First-principles data

With r2SCAN meta-GGA, we obtain for the (10-11) surface of Pd3Te2 (R32) (slab: large) a r2SCAN-calculated adsorption energy E_ads for OH of 0.94 eV, a r2SCAN-calculated adsorption energy E_ads for COOH of -0.45 eV and a r²SCAN relative adsorption energy ΔΔE_ads(OH − COOH) of 1.39 eV.